Simulation summary

LaCo₂As₂ (I4/mmm, No. 139) by r2SCAN → average Bader charge of La 1.53 e, average Bader charge of Co 0.01 e, average Bader charge of As -0.77 e
Rh₂IrCu (P4/mmm, No. 123) by r2SCAN → Vzz at the Rh nucleus 1.71 ×10²¹ V/m², quadrupole asymmetry parameter for rhodium 0.00, Vzz at the Cu nucleus 0.82 ×10²¹ V/m², quadrupole asymmetry parameter for copper 0.00, Cu quadrupolar coupling magnitude 4.36 MHz, position of the highest-frequency peak in the copper NQR spectrum 2.18 MHz